Calculated properties

Q: What does harmonic transition-state theory on RPBE//rev-vdW-DF2 give for Rh(CH$_{2}$CHCH$_{2}$)$_{3}$* dissociation to Rh(CH$_{2}$CHCH$_{2}$)$_{2}$(CH$_{2}$CHCH)* + H* on O/Rh(111) with 10.2 O atoms/nm² (slab area 1.57 × 10⁻¹⁴ cm² per cell) (remark: an adsorbed state may be short-lived; may be too fast, as any rise to the separated fragments isn't counted; the reactant is unbound in this method, so this means little)?
A: The lg(k$_{fwd}$/s⁻¹) at 200 °C is 3.8, the lg(k$_{fwd}$/s⁻¹) at 300 °C is 5.4 and the lg(k$_{fwd}$/s⁻¹) at 400 °C is 6.5.

Q: What does HSE06 band edges on the r2SCAN+rVV10 line-up give for a wurtzite Al$_{0.67}$Sc$_{0.33}$N(0001) capacitor with Ru(0001) electrodes under short-circuit boundary conditions (8 cation planes thick, ordered alloy with zigzag chains of the rarer cation, hcp Ru strained to fit the film, abrupt single-domain model, with 1/3 N removed for each outermost cation at its top interface, polarized away from the top interface) (remark: this method missed its lab check)?
A: The Schottky barrier for electrons Φ$_{Bn}$ (P away from the contact) is 1.66 eV, the electron Schottky barrier height with polarization pointing toward the interface is 2.09 eV, the hole barrier height for polarization directed away from the interface is 2.58 eV and the Schottky barrier for holes Φ$_{Bp}$ (P toward the contact) is 2.16 eV.

Task: estimate the ωB97M-V/SMD//B3LYP-D4 with no outer waters result for the aqueous [Mn(CH$_{2}$N$_{5}$)$_{2}$(H$_{2}$O)$_{4}$] complex (octahedral, sextet, ligand bound by 2 ring N; ligand, in any protonation state: 5-aminotetrazolate).
Answer: q$_{IAO}$(Mn) 1.43 e, mean intrinsic atomic orbital charge per 5-aminotetrazolate ligand -0.78 e, mean IAO charge of the aqua ligands 0.03 e, maximum hydrogen IAO charge 0.432 e and spin population on Mn 4.79

Q: What does non-spin-polarized r2SCAN+rVV10//rev-vdW-DF2 give for HCHO* decomposition to HCO* + H* on Ni$_{2}$Al$_{3}$(10$\bar{1}$1) (remark: the same calculation in rev-vdW-DF2 missed its lab check; these minima needn't be the lowest)?
A: The forward E$_{b}$ with the local minimum just ahead of the TS on the path as initial state is 0.753 eV and the E$_{a}$,rev from the local minimum directly following the TS is 0.073 eV.

Q: What does r2SCAN give for a Ga atom (neighbours O at 1.83, 1.85, 1.87 and 1.97 Å; nearest metal In at 3.00 Å; 5.9 Å from the defect) at an O vacancy holding one H (charge 0; as H on metal; the missing O was bonded to 4 Zn; nearest metals Zn at 1.8 Å, Zn at 2.2 Å, Zn at 2.8 Å, Zn at 2.9 Å and In at 3.4 Å) in amorphous In-Ga-Zn-O (In:Ga:Zn = 1:3:6) (remark: not checked against measurements; a learned potential made the glass; it may ionize in a larger cell; this method's Ga and In couplings were 30 to 70% too small in two measured radicals; the isotropic part lacks core polarization; this form is never the stable one in HSE06)?
A: The isotropic ⁶⁹Ga hyperfine interaction A$_{iso}$ is 71.2 MHz, the smallest-magnitude principal value of the ⁶⁹Ga hyperfine tensor is 68.9 MHz, the gallium-69 principal hyperfine parameter A of intermediate magnitude is 69.1 MHz and the ⁶⁹Ga hyperfine coupling A$_{zz}$ (largest-magnitude principal value) is 75.7 MHz.

Q: What does r2SCAN ΔSCF on HSE06 geometries give for an O atom (bonded to 3 Al at 1.73 to 1.90 Å; 4.3 Å from the defect's centre; 2.9 Å into the amorphous Al2O3 from the interface at the Ga face (0001) of GaN) at interstitial H (charge -1; 3.3 Å into the amorphous Al2O3 from the interface at the Ga face (0001) of GaN) in a stack of Al$_{2}$O$_{3}$ film on the GaN(0001) substrate (remark: atoms' shifts narrowly missed their lab check; one small model of the interface; the glass has partly ordered; includes a wider rearrangement of the stack)?
A: The O 1s chemical shift relative to the same atom in the absence of the defect is -0.08 eV.

Task: estimate the r2SCAN result for an In atom (with a share of the trapped electrons; neighbours O at 2.03, 2.10, 2.26 and 2.52 Å; nearest metal In at 2.85 Å; 1.89 Å from the defect) at an O vacancy (charge 0; the missing O was bonded to 4 In; nearest metals In at 1.8 Å, In at 1.9 Å, In at 2.3 Å, In at 2.8 Å and Zn at 3.8 Å) in amorphous In-Ga-Zn-O (In:Ga:Zn = 3:1:1) (remark: a learned potential made the glass; the structure isn't a minimum in HSE06; includes a lasting rearrangement of the glass).
Answer: sphere-projected s population difference for the same atom (defective minus defect-free) 0.09

Task: estimate the PBEsol ΔSCF on r2SCAN+rVV10 geometries result for an F atom (in F5W; bonded to W; F-W 1.84 Å; one of 2 alike) of the adsorbed product of the step O-H* + WF6 → O-WF5* + HF on hydroxylated bixbyite In2O3(111), with 3.4 bridging OH per nm² (coverage 0.56 per nm²) (remark: its lab check passed, but had no case like this; the product may have lower forms; less sure, as electrons probably drifted into a level that the hole pulls down).
Answer: F 1s core-level binding energy (CLBE, from the surface's pre-adsorption vacuum level, aligned to one measured peak) 690.61 eV